First-principles data

When the gas-phase dissociation CrO2(OEt)2 → CrO2(OEt) + OEt is calculated with PBE0-D3(BJ)//ωB97X-D3(BJ) (remark: not checked against measurements; the double hybrid and the other functionals disagree; a structure keeps a stray imaginary mode), the bond dissociation energy at 0 K is 2.83 eV.
We ran r²SCAN on an O atom (bonded to 4 Zn; 3.49 Å from the defect) at interstitial H (charge +1; as a hydroxyl; nearest metals Zn at 2.3 Å, Zn at 2.4 Å, Zn at 2.5 Å, Zn at 2.8 Å and In at 3.3 Å) in amorphous indium-zinc oxide (1:3 In:Zn) (remark: not checked against measurements; a learned potential made the glass; includes a lasting rearrangement of the glass; without the cell's charged background, about 0.2 eV higher per unit of positive charge; with the core hole its sign may differ) and found that its initial-state O 1s binding-energy shift (relative to its element's mean in the defect-free film) is -0.10 eV and its initial-state O 1s binding-energy shift (relative to the same atom without the defect) is -0.02 eV.
We ran HSE06 on the Ga_Si–Na_i center in low quartz (SiO2) (charge +1, spin 1/2, about C1 symmetry, nucleus: Ga with 4 O at 1.75 to 1.97 Å, part of the defect, 1.97 Å from the atom with the most spin) (remark: HSE06, which gave the structure, may spread the hole too far; the isotropic part lacks core polarization) and found that its principal ⁶⁹Ga hyperfine value (smallest in size) is -59.1 MHz, its principal ⁶⁹Ga hyperfine value (middle in size) is -59.7 MHz and its principal ⁶⁹Ga hyperfine value (largest in size) is -63.6 MHz.
When the reaction Ta((CH3)3CN)(N(CH3)2)3(NH3)* → Ta((CH3)3CN)(N(CH3)2)3(NH2)* + H* on N-terminated ε-TaN(10-11) is calculated with harmonic transition-state theory on rev-vdW-DF2 (remark: this method missed its lab check on barriers; a pose with a barely broken bond is lower; further bonds break past the saddle), the log10 of the forward rate constant in s⁻¹ (200 °C) is 10.6, the log10 of the forward rate constant in s⁻¹ (300 °C) is 11.1 and the log10 of the forward rate constant in s⁻¹ (400 °C) is 11.4.